Simulation summary

cubic CsK<sub>2</sub>Sb [Fm-3m, No. 225] was studied in DFT-PBEsol, where its calculated widest gap near the Fermi level equals 1.046 eV and its calculated gap between filled and empty levels equals 1.046 eV. When it is measured, the band gap is 1.0 eV.
A neutral H interstitial in Hf3VC2As2 [P3m1] (32-atom cell) was studied in PBEsol+DMFT, where its largest lasting moment of a d shell in the paramagnet equals 0.216 μB and its largest instantaneous moment of a d shell equals 1.834 μB.